DFT results

Within RPBE//r2SCAN+rVV10, the reaction RuO4 → RuO3* + O* (dissociative adsorption) on Ru(0001) clean surface (surface cell area 1.01 nm²) (remark: not checked against measurements; a further reaction gives a lower product) is found to have a reaction energy with the separated reactants as the zero of energy, to the product of -3.31 eV. Within rev-vdW-DF2//r2SCAN+rVV10, the reaction [C4H9S]* + TaCl5 → Cl* + [C4H9S]TaCl4 at a full inhibitor layer of butanethiol (bound by BuSH → C4H9S* + ½ H2; 5.9 per nm²) on clean Mo(110) surface (1.54 nm² surface unit cell) (remark: not checked against measurements) is found to have a reaction energy from the separated reactants to the adsorbed products of 1.15 eV.